Relaxed structures from a DFT study of interstitial O near the interface of SiO2 on Si(111)

They can include metastable forms and reference structures, such as a clean host or a free molecule. Learned potentials proposed many of the starting structures, and made any amorphous part.

A periodic cell (H12O171Si364, charge -2), relaxed in HSE06:
547
Lattice="11.5491 13.3358 0 -11.5491 13.3358 0 -0.2515 0.7446 30.4363" pbc="T T T"
Si 6.052 10.491 0.395
Si 8.973 10.459 0.351
Si -2.004 3.639 0.552
Si -1.988 16.95 0.581
Si -0.132 0.264 0.706
Si 0.053 6.924 0.75
Si -5.957 10.337 0.716
Si -1.951 10.26 0.698
Si -3.938 13.547 0.674
Si -0.084 13.607 0.713
Si 7.615 13.68 0.71
Si 1.957 3.47 0.754
Si 3.785 7.03 0.765
Si 1.92 10.248 0.755
Si -7.798 13.712 0.807
Si 3.794 13.736 0.798
Si 1.953 16.82 0.769
Si 3.74 20.293 0.764
Si 0.018 20.368 0.756
Si 1.762 23.566 0.78
Si -3.936 6.867 0.87
Si -5.888 16.924 0.854
Si 5.665 16.977 0.863
Si -3.915 20.132 0.916
Si -0.09 2.504 1.432
Si -3.958 9.182 1.363
Si 3.953 9.286 1.439
Si -9.719 12.491 1.44
Si 1.872 12.503 1.437
Si 9.496 12.481 1.448
Si -3.898 15.806 1.414
Si -1.92 5.824 1.467
Si 1.938 5.751 1.477
Si 7.568 9.033 1.55
Si -7.828 9.179 1.53
Si -0.025 9.161 1.497
Si -5.881 12.53 1.516
Si -1.999 12.478 1.483
Si 5.704 12.544 1.468
Si -0.077 15.831 1.456
Si 7.649 15.894 1.454
Si -1.891 19.133 1.488
Si 1.859 19.097 1.474
Si -0.278 22.607 1.452
Si -5.902 19.142 1.595
Si 5.649 19.188 1.606
Si -7.741 15.823 1.767
Si 3.817 15.85 1.766
Si -0.082 2.489 3.812
Si -1.959 5.8 3.829
Si 1.88 5.779 3.841
Si -0.055 9.136 3.844
Si 3.799 9.145 3.785
Si -3.927 9.157 3.763
Si 9.547 12.447 3.803
Si -9.716 12.489 3.813
Si -1.993 12.477 3.838
Si 1.866 12.491 3.81
Si 5.698 12.477 3.824
Si -3.9 15.805 3.801
Si -0.068 15.825 3.831
Si 7.651 15.822 3.822
Si -1.954 19.132 3.846
Si 1.872 19.119 3.843
Si -0.063 22.458 3.783
Si -7.779 9.145 3.874
Si 7.637 9.103 3.881
Si -5.862 12.494 3.868
Si -5.859 19.151 3.925
Si 5.686 19.162 3.933
Si -7.764 15.818 4.056
Si 3.799 15.821 4.054
Si -3.901 4.708 4.617
Si -0.052 4.694 4.636
Si -2.001 8.04 4.589
Si 1.887 8.024 4.594
Si -5.835 8.065 4.64
Si 7.623 11.348 4.605
Si -7.795 11.38 4.633
Si -3.924 11.364 4.605
Si -0.057 11.37 4.605
Si 3.778 11.357 4.614
Si -1.986 14.702 4.617
Si 9.56 14.678 4.598
Si -3.9 18.031 4.606
Si -1.964 21.36 4.639
Si 1.841 21.354 4.618
Si -0.076 24.675 4.598
Si 3.781 4.718 4.728
Si 5.693 8.046 4.667
Si -9.729 14.69 4.658
Si -5.805 14.7 4.677
Si 1.836 14.69 4.662
Si 5.75 14.68 4.664
Si -0.05 18.029 4.652
Si 3.774 18.057 4.726
Si -3.905 4.713 6.97
Si -0.062 4.701 6.986
Si -2 8.036 6.963
Si 1.861 8.025 6.951
Si 5.701 8.039 7.01
Si -5.834 8.054 6.994
Si -7.783 11.376 6.992
Si -3.917 11.36 6.967
Si -0.069 11.37 6.963
Si 3.777 11.371 6.976
Si 7.632 11.359 6.965
Si -9.721 14.692 7.014
Si -5.822 14.696 7.019
Si -1.992 14.702 6.977
Si 1.84 14.691 7.017
Si 5.731 14.69 7.008
Si 9.556 14.695 6.962
Si -3.905 18.038 6.964
Si -0.056 18.034 7
Si -1.983 21.357 6.995
Si 1.862 21.357 6.969
Si -0.077 24.7 6.955
Si 3.779 4.71 7.054
Si 3.782 18.05 7.052
Si -1.99 3.587 7.745
Si -0.064 6.932 7.75
Si 1.848 10.245 7.742
Si 1.837 23.58 7.749
Si -0.092 0.236 7.784
Si 1.849 3.585 7.787
Si -3.917 6.932 7.777
Si 3.776 6.936 7.792
Si -5.846 10.274 7.773
Si -1.989 10.258 7.759
Si 5.706 10.266 7.772
Si -7.771 13.598 7.784
Si -3.903 13.575 7.773
Si -0.086 13.578 7.786
Si 3.787 13.59 7.781
Si 7.647 13.571 7.772
Si -5.821 16.929 7.765
Si -1.99 16.928 7.756
Si 1.856 16.919 7.792
Si 5.729 16.926 7.757
Si -3.918 20.258 7.777
Si -0.054 20.259 7.78
Si 3.788 20.277 7.784
Si -1.991 23.589 7.764
Si -1.993 3.595 10.094
Si 1.851 3.591 10.132
Si -3.921 6.932 10.139
Si -0.058 6.931 10.11
Si 3.778 6.926 10.131
Si 1.835 10.239 10.096
Si -5.844 10.27 10.128
Si -1.99 10.262 10.125
Si 5.707 10.267 10.128
Si -7.772 13.599 10.149
Si -3.915 13.575 10.122
Si -0.093 13.578 10.142
Si 3.782 13.595 10.146
Si 7.635 13.575 10.12
Si 11.452 13.576 10.14
Si -5.816 16.928 10.107
Si -1.993 16.934 10.104
Si 1.857 16.925 10.136
Si 5.735 16.927 10.101
Si -3.923 20.262 10.139
Si -0.051 20.262 10.132
Si 3.788 20.264 10.126
Si -1.991 23.597 10.129
Si 1.831 23.575 10.101
Si -0.086 2.477 10.884
Si -1.979 5.822 10.879
Si 1.862 5.812 10.917
Si -0.081 9.138 10.938
Si -7.78 9.154 10.877
Si -3.912 9.164 10.914
Si 3.77 9.153 10.878
Si -9.709 12.456 10.881
Si -5.841 12.485 10.932
Si 1.843 12.455 10.88
Si 5.711 12.481 10.933
Si -7.747 15.848 10.888
Si -3.899 15.799 10.886
Si -0.083 15.815 10.886
Si 3.807 15.844 10.888
Si 7.651 15.798 10.882
Si -5.854 19.138 10.914
Si 1.874 19.146 10.92
Si 5.699 19.137 10.911
Si -1.981 19.16 10.89
Si -3.912 22.494 10.915
Si -0.084 22.473 10.946
Si -2.017 12.473 10.958
Si 9.53 12.472 10.959
Si -0.082 2.483 13.224
Si -1.965 5.827 13.225
Si 3.761 9.152 13.215
Si -9.72 12.442 13.224
Si 1.83 12.441 13.224
Si -3.887 15.796 13.232
Si -0.08 15.819 13.226
Si 7.663 15.795 13.229
Si -7.733 15.877 13.233
Si 3.82 15.875 13.233
Si -1.968 19.166 13.235
Si 3.761 22.488 13.215
Si 1.874 5.814 13.275
Si -0.098 9.13 13.315
Si -3.911 9.167 13.273
Si -5.846 12.487 13.295
Si -2.045 12.483 13.33
Si 5.704 12.485 13.297
Si 9.502 12.483 13.33
Si -5.863 19.128 13.272
Si 1.881 19.147 13.277
Si 5.689 19.128 13.268
Si -3.911 22.499 13.275
Si -0.101 22.465 13.322
Si -9.662 14.705 13.835
Si 1.889 14.704 13.836
Si -3.883 4.693 13.928
Si -5.854 8.042 13.942
Si 5.695 8.042 13.946
Si -3.885 18.029 13.936
Si -0.054 4.699 14.022
Si -7.783 11.357 14.019
Si 3.767 11.356 14.022
Si -5.832 14.739 14.021
Si 5.72 14.737 14.022
Si -0.054 18.037 14.02
Si -2.036 8.009 14.119
Si 1.867 8.034 14.051
Si -0.118 11.369 14.063
Si -1.974 14.721 14.109
Si 9.574 14.72 14.11
Si -2.037 21.348 14.137
Si 1.867 21.368 14.05
Si -0.12 24.706 14.063
Si -3.961 11.356 14.179
Si 7.589 11.352 14.179
Si -7.781 18.062 14.184
Si 3.773 18.06 14.185
Si -9.623 14.682 16.117
Si 1.928 14.682 16.118
Si -3.863 17.996 16.249
Si 7.687 17.994 16.24
Si -5.86 8.042 16.257
Si 5.689 8.041 16.261
Si -0.022 4.709 16.367
Si 1.877 8.039 16.404
Si -7.818 11.345 16.363
Si 3.732 11.343 16.367
Si -0.181 11.362 16.42
Si 5.716 14.749 16.365
Si -5.837 14.752 16.363
Si -0.026 18.05 16.364
Si 1.876 21.373 16.402
Si -0.182 24.701 16.418
Si -2.075 7.944 16.511
Si -1.946 14.746 16.498
Si 9.604 14.744 16.5
Si -2.077 21.287 16.536
Si -4.011 11.337 16.597
Si 7.539 11.332 16.595
Si -7.783 18.073 16.629
Si 3.768 18.071 16.63
Si -7.752 13.585 17.022
Si 3.799 13.584 17.023
Si -4.1 6.791 17.146
Si 1.76 10.278 17.097
Si -11.48 13.624 17.057
Si 0.067 13.624 17.054
Si 1.808 16.789 17.145
Si 1.759 23.613 17.087
Si 1.815 3.449 17.152
Si -1.937 3.68 17.227
Si -0.041 6.927 17.162
Si -3.939 13.648 17.164
Si 7.613 13.64 17.164
Si -5.754 16.983 17.16
Si -1.937 17.016 17.232
Si 5.798 16.981 17.156
Si -4.104 20.127 17.159
Si -0.041 20.262 17.172
Si 3.851 7.057 17.31
Si -5.998 10.158 17.265
Si -2.071 10.162 17.289
Si 5.553 10.156 17.269
Si 3.851 20.393 17.304
Si -2.068 23.511 17.308
H -7.807 13.619 18.501
H 3.746 13.616 18.502
O -10.999 13.79 18.635
O 0.543 13.795 18.633
O 1.529 2.987 18.729
O -4.631 6.473 18.7
O 1.639 10.314 18.729
O 1.497 16.339 18.72
O -4.646 19.805 18.709
O 1.635 23.648 18.717
O -4.117 13.877 18.788
O 7.438 13.85 18.789
O -5.421 17.221 18.768
O 6.141 17.223 18.762
O -1.827 3.917 18.864
O 4.138 7.454 18.912
O -6.31 9.859 18.879
O -2.03 9.933 18.934
O 5.245 9.856 18.884
O -1.826 17.249 18.87
O 4.136 20.792 18.906
O -2.019 23.332 18.958
Si 0.169 6.825 19.491
Si -10.347 14.96 19.545
Si 1.192 14.973 19.536
Si 0.168 20.161 19.503
Si 6.564 18.52 19.646
Si -4.994 18.515 19.655
Si -7.016 8.742 19.848
H 1.209 5.842 19.867
Si 4.543 8.738 19.856
H 1.213 19.187 19.888
O -1.291 6.278 20.032
O -1.291 19.606 20.041
O 0.611 8.284 20.102
O -3.579 11.679 20.058
O 7.957 11.691 20.146
O 0.599 21.627 20.105
Si 1.605 22.907 20.142
Si -2.025 4.829 20.199
Si 1.614 9.566 20.15
Si -3.525 13.284 20.15
Si 8.028 13.298 20.169
O 2.552 14.459 20.236
Si -2.029 18.159 20.206
Si -2.665 10.381 20.349
O 9.549 13.784 20.344
O -9.005 14.421 20.265
O -2.016 13.792 20.353
Si -2.657 23.733 20.387
O -3.616 4.919 20.458
O 3.144 9.204 20.517
O -3.62 18.251 20.459
O 3.133 22.542 20.509
O 0.135 1.892 20.72
O 0.132 15.225 20.72
O -6.235 18.713 20.688
O 5.316 18.73 20.666
O -3.582 9.256 21.045
O -3.556 22.568 21.043
O -6.031 8.519 21.135
O 5.534 8.51 21.138
O 1.107 10.639 21.234
O 1.107 23.994 21.213
O -1.506 10.724 21.391
O -4.365 13.783 21.397
O 7.208 13.888 21.39
Si -0.911 14.223 21.44
Si 10.641 14.227 21.44
O -1.5 24.056 21.443
O -1.401 4.157 21.505
O 4.765 14.769 21.536
O -1.421 17.485 21.519
O -6.788 14.713 21.553
Si -8.385 14.787 21.703
Si 3.168 14.826 21.676
O -0.165 12.888 21.944
Si -0.14 11.276 22.016
Si -0.121 24.623 22.032
O -0.161 26.234 21.96
Si -4.849 9.181 22.05
Si 6.727 9.16 22.053
O -8.837 16.283 22.133
O 2.708 16.318 22.113
Si -6.364 18.845 22.299
Si 5.191 18.864 22.276
Si -5.517 14.215 22.398
Si 6.025 14.246 22.387
O 1.38 6.811 22.595
O -5.244 10.646 22.609
O 6.363 10.632 22.605
O -1.531 15.113 22.648
O 10.011 15.122 22.638
O 1.386 20.196 22.627
O -4.918 6.126 22.671
O -4.92 19.426 22.701
O 3.933 6.438 22.773
O -8.909 13.765 22.849
O 2.629 13.794 22.805
O 3.937 19.783 22.761
Si -1.12 3.349 22.86
Si -1.124 16.679 22.872
H 0.607 7.228 22.973
H 0.642 20.65 23.021
O -6.439 17.439 23.09
O 5.139 17.454 23.058
O 0.419 3.422 23.242
O 5.568 12.973 23.228
O 0.418 16.768 23.24
O -5.956 12.996 23.328
O -4.451 8.427 23.445
O 6.574 15.344 23.418
O -4.933 15.361 23.353
O -4.434 21.731 23.444
Si 1.982 3.376 23.521
O -0.064 10.798 23.541
Si 1.983 16.729 23.509
Si 2.542 6.332 23.62
Si 2.556 19.687 23.627
O 0.023 24.15 23.552
Si -5.506 11.574 23.904
Si 6.045 11.586 23.867
Si -4.525 6.914 24.009
Si -4.522 20.227 24.031
O -1.867 4.035 24.096
O 2.442 4.795 24.065
O -1.867 17.346 24.121
O 2.44 18.146 24.057
Si -5.554 16.604 24.151
Si 5.99 16.638 24.16
Si -9.285 14.029 24.413
Si 2.261 14.039 24.373
O -3.12 6.351 24.606
O 2.348 15.627 24.629
O -3.122 19.657 24.638
O 4.798 11.037 24.72
O -10.796 13.578 24.686
O 0.742 13.606 24.65
O -9.212 15.619 24.653
O 2.273 10.878 24.815
O -6.732 11.053 24.806
O -4.329 17.394 24.808
O 7.23 17.42 24.806
Si 0.703 10.564 24.933
O -4.212 11.744 24.874
O 7.299 11.831 24.865
H -1.686 13.096 24.909
H 9.86 13.091 24.881
O 2.346 7.125 25.023
O 2.396 20.465 25.043
Si 0.722 23.897 24.976
O 2.298 24.217 24.971
Si -2.895 4.791 25.056
Si -2.906 18.093 25.077
O -5.736 19.975 25.089
O 5.81 19.98 25.063
O 0.584 9.011 25.302
O 3.301 13.226 25.294
O 0.612 22.329 25.284
O -8.238 13.246 25.355
O -6.514 16.142 25.36
O 4.995 16.258 25.366
Si 3.517 11.633 25.498
Si -8.002 11.663 25.6
Si -0.421 13.06 25.639
Si -0.445 26.383 25.644
O 0.035 11.544 26.026
O -0.005 24.864 26.043
Si 1.451 7.916 26.112
Si 1.48 21.253 26.12
Si -4.006 11.973 26.47
Si 7.485 11.995 26.479
O -2.398 4.723 26.59
O -2.448 17.976 26.618
Si -5.821 19.58 26.668
Si 5.743 19.631 26.652
O -2.605 11.298 26.917
O 8.889 11.301 26.879
O -4.024 13.537 26.856
O 7.486 13.541 26.926
Si -6.475 16.552 26.927
Si 5.067 16.629 26.939
O 0.306 7.123 26.963
O -0.545 13.952 26.963
O 10.963 13.955 26.956
O -5.779 18.007 27.013
O 5.803 18.071 27.043
O 0.362 20.44 26.983
O 3.67 11.375 27.079
O -4.496 7.049 27.171
O 2.45 8.543 27.21
O 6.264 11.264 27.191
O -7.779 11.46 27.188
O -4.497 20.267 27.229
O 2.472 21.925 27.207
O 4.353 6.763 27.294
O -5.187 11.257 27.271
O 4.374 20.16 27.282
O 8.436 15.827 27.606
O -7.93 16.615 27.591
O 3.617 16.709 27.615
O -0.946 22.661 27.636
O -5.644 15.435 27.729
O 5.876 15.479 27.702
O -0.634 3.14 27.795
O -0.925 9.371 27.803
O -3.081 15.754 27.798
O -0.622 16.47 27.798
Si -2.135 3.731 27.854
O 4.884 9.206 27.935
Si 4.93 10.82 27.946
O -9.998 15.109 27.944
O 1.58 15.137 27.939
Si -2.128 17.037 27.904
Si 3.762 8.064 28.033
O -6.663 9.243 28.04
Si -6.53 10.845 28.025
Si -4.248 14.682 27.976
Si 7.294 14.765 27.959
Si 3.762 21.429 28.049
Si -2.236 23.573 28.023
Si -0.045 1.653 28.057
Si -0.646 7.789 28.102
Si -2.235 10.276 28.115
Si -0.012 14.993 28.062
O -2.065 20.357 28.139
Si -0.642 21.123 28.077
O -2.086 7.06 28.153
O -3.482 22.541 28.155
Si -3.583 7.641 28.328
O -3.48 9.249 28.273
Si -3.564 20.944 28.324
Si -8.869 15.96 28.72
Si 2.691 16.005 28.726
O -2.358 4.391 29.321
O -2.318 17.738 29.351
O -1.915 24.292 29.42
O -0.479 1.084 29.496
O 0.029 7.628 29.547
O -2.07 11.101 29.484
O 4.832 11.318 29.457
O -6.465 11.359 29.539
O -4.224 14.081 29.468
O -0.443 14.419 29.503
O 7.393 14.378 29.5
O 0 21.056 29.546
O 1.999 3.818 29.596
O 3.418 7.705 29.551
O -8.052 14.901 29.642
O 3.517 14.95 29.639
O 1.978 17.175 29.608
O 3.398 21.026 29.551
O -4.295 7.242 29.7
H 1.599 10.989 29.7
O -4.244 20.613 29.728
H 1.596 24.305 29.724
H -6.29 17.672 29.808
H 5.276 17.727 29.816
O 7.263 11.604 30.011
